First-principles data

rev-vdW-DF2 gives the reaction CH2CHCO* + O* → CH2CCO* + OH* on the Rh(111) surface a length of the breaking C-H bond in the transition state of 1.42 Å, a H-O bond length in the transition state (forming bond) of 1.27 Å, a ν_imag of the transition state (magnitude, slab frozen) of 1613 cm-1, a Q_ads^TS (Bader, net) of -0.86 e and a ZPE correction to the forward barrier of -0.17 eV.
r²SCAN+rVV10 gives HfO2 in the orthorhombic Pbcn structure with 6.25% Al on the cation sublattice and 1.56% charge-compensating vacancies on the O sublattice (in-plane lattice fixed to the polar phase's (001) plane at -2% biaxial strain, most stable orientation of this phase, one Hf30Al2O63 special quasirandom structure) a unit-cell volume per cation site of 35.49 Å3 and an average in-plane stress (positive = tensile, negative = compressive) of -1.9 GPa.